[PET-MAD-S 1.6+D3(BJ) (machine-learned potential)] ZrSnS4 (No. 115), uniaxial [001] strain of -2%: average volume per atom = 23 Å^3/atom
[r2SCAN] Ti8C2N3 (No. 12), +1.5% (001) biaxial strain: average volume per atom = 12 Å^3/atom
[r2SCAN+D3(BJ)] RuAu2O5 (No. 107): average volume per atom = 14 Å^3/atom
[rVV10] AsOF (No. 9), at p = 4 GPa: average volume per atom = 14 Å^3/atom